Formula & Method & Remark & Result \\
\hline
amorphous Zr0.8Mg0.12Sr0.08O1.377N0.282 & r²SCAN+rVV10 & a learned potential made the glass; this method failed its lab check; its conductivities tend to be low & κ_AF at 600 K 1.09 W m-1 K-1 \\
amorphous B62N29C9 at 3.236 g/cm³ & r²SCAN+rVV10 & a learned potential made the glass; the glass is under strong stress; this method failed its lab check; its conductivities tend to be low & κ_AF at 600 K 3.50 W m-1 K-1 \\
amorphous 22.7Ta2O5·42.9HfO2·27GeO2·7.4WO3 & r²SCAN+rVV10 & a learned potential made the glass; this method failed its lab check; its conductivities tend to be low & κ_AF at 600 K 0.756 W m-1 K-1 \\
amorphous 60.9La2O3·13Al2O3·17.4ZrO2·8.7HfO2 & r²SCAN+rVV10 & a learned potential made the glass; this method failed its lab check; its conductivities tend to be low & κ_AF at 600 K 0.837 W m-1 K-1 \\
amorphous Zr0.82La0.18O0.916N0.663 & r²SCAN+rVV10 & a learned potential made the glass; this method failed its lab check; its conductivities tend to be low & κ_AF at 100 K 0.452 W m-1 K-1; κ_AF at 150 K 0.631 W m-1 K-1; κ_AF at 200 K 0.756 W m-1 K-1; κ_AF at 250 K 0.842 W m-1 K-1; κ_AF at 400 K 0.974 W m-1 K-1; κ_AF at 500 K 1.01 W m-1 K-1 \\
amorphous Sb16Te69Se15 & r²SCAN+rVV10 & a learned potential made the glass; this method failed its lab check; its conductivities tend to be low & κ_AF at 100 K 0.140 W m-1 K-1; κ_AF at 150 K 0.145 W m-1 K-1; κ_AF at 200 K 0.147 W m-1 K-1; κ_AF at 250 K 0.148 W m-1 K-1; κ_AF at 400 K 0.149 W m-1 K-1; κ_AF at 500 K 0.149 W m-1 K-1 \\
amorphous Si29Se71 & r²SCAN+rVV10 & a learned potential made the glass; this method failed its lab check; its conductivities tend to be low & κ_AF at 600 K 0.164 W m-1 K-1 \\
amorphous Ge47Si13Sb9Te31 & r²SCAN+rVV10 & a learned potential made the glass; this method failed its lab check; its conductivities tend to be low & κ_AF at 100 K 0.157 W m-1 K-1; κ_AF at 150 K 0.168 W m-1 K-1; κ_AF at 200 K 0.172 W m-1 K-1; κ_AF at 250 K 0.174 W m-1 K-1; κ_AF at 400 K 0.176 W m-1 K-1; κ_AF at 500 K 0.177 W m-1 K-1 \\
amorphous 58ZrO2·37PbO·5BaO & r²SCAN+rVV10 & a learned potential made the glass; this method failed its lab check; its conductivities tend to be low & κ_AF at 100 K 0.304 W m-1 K-1; κ_AF at 150 K 0.417 W m-1 K-1; κ_AF at 200 K 0.498 W m-1 K-1; κ_AF at 250 K 0.554 W m-1 K-1; κ_AF at 400 K 0.640 W m-1 K-1; κ_AF at 500 K 0.666 W m-1 K-1 \\
amorphous Si84Na16 oxide & r²SCAN+rVV10 & a learned potential made the glass; this method failed its lab check; its conductivities tend to be low & κ_AF at 600 K 1.09 W m-1 K-1 \\
amorphous Ge42Se23S35 & r²SCAN+rVV10 & a learned potential made the glass; this method failed its lab check; its conductivities tend to be low & κ_AF at 600 K 0.204 W m-1 K-1 \\
amorphous 54.9Al2O3·22.1Y2O3·23SrO & r²SCAN+rVV10 & a learned potential made the glass; this method failed its lab check; its conductivities tend to be low & κ_AF at 600 K 1.11 W m-1 K-1 \\